Simulation summary

BaCaSb4 (Pm), Ge substituting for Sb (site 4 of 4), 1 in 16; PW91; mean density of states in a window of roughly ±0.4 eV centred on E_F: 0.256 states/eV per atom
NiAs-type chromium monotelluride(11-20), 6.2 Å film; PBEsol; mean density of states in a window of roughly ±0.4 eV centred on E_F: 0.455 states/eV per atom; degree of spin polarisation around E_F: 72.36 %; highest spin moment of any atom: 4.261 μB
AgCsF3 (I4/mcm); PBEsol; mean density of states in a window of roughly ±0.4 eV centred on E_F: 0.245 states/eV per atom
AlNbN2 (R-3m), neutral Nb vacancy, 28-atom cell; LDA; mean density of states in a window of roughly ±0.4 eV centred on E_F: 0.248 states/eV per atom
HfSe2Te2W (P-6m2), Sb_Te, 1 in 8; PBE+D3(BJ); mean density of states in a window of roughly ±0.4 eV centred on E_F: 0.439 states/eV per atom
PdS6WZr (Cm), Bi_S (site 3 of 6), 1 in 18; r2SCAN+rVV10; mean density of states in a window of roughly ±0.4 eV centred on E_F: 0.216 states/eV per atom
AsGa2InSb2 (P3m1), Te_Sb (next to 1 Ga and 3 In), 1 in 8; PBE; mean density of states in a window of roughly ±0.4 eV centred on E_F: 0.121 states/eV per atom
AlB2-type manganese diboride (P6/mmm), neutral B_i, 24-atom cell; revTPSS; mean density of states in a window of roughly ±0.4 eV centred on E_F: 0.325 states/eV per atom; degree of spin polarisation around E_F: 6.98 %; cell spin magnetic moment: 0.758 μB; highest spin moment of any atom: 2.376 μB
B2CoNi (C2/m); PBE; mean density of states in a window of roughly ±0.4 eV centred on E_F: 0.449 states/eV per atom
PdSeTe (P3m1), neutral V_Pd, 27-atom cell; PBE; mean density of states in a window of roughly ±0.4 eV centred on E_F: 0.445 states/eV per atom
EuGe2-type calcium disilicide, neutral V_Ca, 27-atom cell; r2SCAN; mean density of states in a window of roughly ±0.4 eV centred on E_F: 0.198 states/eV per atom
HfWCN (P3m1); r2SCAN; mean density of states in a window of roughly ±0.4 eV centred on E_F: 0.365 states/eV per atom
gold (Fm-3m); PBEsol (remark: doubtful); mean density of states in a window of roughly ±0.4 eV centred on E_F: 0.260 states/eV per atom
C4Ti7W (R3m), neutral C_i, 24-atom cell; PBEsol; mean density of states in a window of roughly ±0.4 eV centred on E_F: 0.495 states/eV per atom
As3Ca (C2/m); LDA; mean density of states in a window of roughly ±0.4 eV centred on E_F: 0.136 states/eV per atom
dicobalt boride (I4/mcm), C_B, 1 in 8; LDA; mean density of states in a window of roughly ±0.4 eV centred on E_F: 1.124 states/eV per atom; degree of spin polarisation around E_F: -45.59 %; cell spin magnetic moment: 13.98 μB; highest spin moment of any atom: 0.930 μB
InNbSe2Te2 (P2/m), I_Te, 25% I; PBE+D3(BJ); mean density of states in a window of roughly ±0.4 eV centred on E_F: 0.448 states/eV per atom
Ga3Pt2 (P-3m1), Cd_Ga (6-fold site), 5.56% Cd; r2SCAN; mean density of states in a window of roughly ±0.4 eV centred on E_F: 0.222 states/eV per atom
Hg3Zr (Pm-3m), Sn_Zr, 1 in 8; r2SCAN; mean density of states in a window of roughly ±0.4 eV centred on E_F: 0.616 states/eV per atom
FePd (R-3m), Co substituting for Fe, 1 in 16; PBEsol; mean density of states in a window of roughly ±0.4 eV centred on E_F: 0.936 states/eV per atom; degree of spin polarisation around E_F: -61.14 %; cell spin magnetic moment: 49.23 μB; highest spin moment of any atom: 2.863 μB
full-Heusler Co2FeSi, Ni_Fe, 1 in 8; r2SCAN+rVV10 (remark: doubtful); mean density of states in a window of roughly ±0.4 eV centred on E_F: 0.333 states/eV per atom; degree of spin polarisation around E_F: -8.77 %
Ge3PtSr (I4mm), Ca_Sr, 20% Ca; r2SCAN; mean density of states in a window of roughly ±0.4 eV centred on E_F: 0.296 states/eV per atom
AlAsGaN (P3m1), Se_As, 1 in 9; vdW-DF-cx; mean density of states in a window of roughly ±0.4 eV centred on E_F: 0.114 states/eV per atom
orthorhombic nickel germanide(010), 5.2 Å film; r2SCAN; mean density of states in a window of roughly ±0.4 eV centred on E_F: 0.541 states/eV per atom